First-principles data

HISS predicts that In4BiS3 [I4/mmm, #139] has a computed bandgap energy of 0.00 eV.
GW (G₀W₀@PBEsol) predicts that a two-dimensional (2D) nanosheet of ordered SnS1.5Se0.5 has a computed bandgap energy of 2.43 eV.
r²SCAN+rVV10+SOC predicts that C2I4O2Pt2 [C2/c, #15] (pressurized to 2 GPa) has a computed bandgap energy of 1.55 eV.
HSE06 gives MgCdZnSe3 [Imm2] a computed bandgap energy of 2.38 eV.
PBEsol gives In2BAs3 [I4/mmm] a computed bandgap energy of 0.00 eV.
r²SCAN+SOC predicts that Ca5Mg4Al [P4/mmm] has a computed bandgap energy of 0.00 eV.
HSE06 predicts that BaCa5ZrO8 [Immm, #71] (cell parameters taken from BaSr5ZrO8) has a computed bandgap energy of 4.66 eV.
r2SCAN predicts that Ga3AlP2SbAs [P1] (at 4 GPa) has a computed bandgap energy of 0.72 eV.
HSE06+D3(BJ) gives InSnSe [R-3m, #166] a computed bandgap energy of 0.00 eV.
r2SCAN gives Al4N2AsSb [P-4m2] a computed bandgap energy of 0.00 eV.
LDA predicts that BaAg2TlSe4 [I-42m, #121] has a computed bandgap energy of 0.00 eV.
r²SCANh predicts that BaZnO2 [P3121, #152] (uniaxial [0001] strain of +2%) has a computed bandgap energy of 3.61 eV.